| compound | case | functional | remark | min. d(C–Zr), adsorbate C to surface Zr [Å] | maximum adsorption-induced Ru–C bond length change [Å] | largest change in C-C bond length on adsorption [Å] | maximum adsorption-induced C–H bond length change [Å] |
|---|---|---|---|---|---|---|---|
| RuCp2 adsorbed on bare monoclinic ZrO2(001) | coverage 0.93 per nm², intact | r2SCAN+rVV10 | the surface is metastable, as it has a lower form; a bond of the surface opens | 2.74 | 0.020 | 0.015 | 0.012 |